We ran vdW-DF-cx on the Mg2Sc3Ni2(110) surface in Cmmm (slab thickness = 10.8 Å) (remark: doubtful) and found that its electron work function is 2.92 eV. We ran HISS on the (100) surface of CePd2Si2 in I4/mmm (4.1 Å film) (remark: doubtful) and found that its electron work function is 4.11 eV. When the (100) surface of TiRuSi in Pnma (6.0 Å film) is calculated with PBEsol (remark: doubtful), the electron work function is 4.31 eV. We ran PBEsol on the (110) surface of IrNiSi in F-43m (7.7 Å film) and found that its electron work function is 5.11 eV. When the CoPtCu(100) surface in I4mm (slab thickness = 4.0 Å) is calculated with r2SCAN, the electron work function is 4.70 eV. We ran PBEsol on the (110) surface of WMoPt4 in P4/mmm (5.8 Å film) and found that its electron work function is 5.23 eV. When the ZrCuSi(001) surface in Pnma (slab thickness = 10.8 Å) is calculated with r²SCAN+SOC, the electron work function is 3.37 eV. We ran vdW-DF-cx on the Y2PdAs2(10-10) surface in P63mc (slab thickness = 14.7 Å) and found that its electron work function is 3.19 eV. When the (010) surface of VNbO4 in Pbcn (5.7 Å film) is calculated with PBEsol, the electron work function is 4.37 eV. When the (110) surface of Co4Pt5Zn in P4/mmm (7.6 Å film) is calculated with PBEsol, the electron work function is 5.15 eV. We ran PBEsol on the (10-10) surface of HfNiAl in P-62m (17.7 Å film) and found that its electron work function is 3.97 eV. When the Ni3AuSb8(0001) surface in R-3 (slab thickness = 3.6 Å) is calculated with PBEsol, the electron work function is 4.30 eV.